With r2SCAN meta-GGA, we obtain for Mg4Ta6Mo6InGeC9 (Cm) an enthalpy of formation of -0.3 eV per atom. With r²SCAN+rVV10, we obtain for Mg2Sn3Se8 (P-3m1) an enthalpy of formation of -0.7 eV per atom.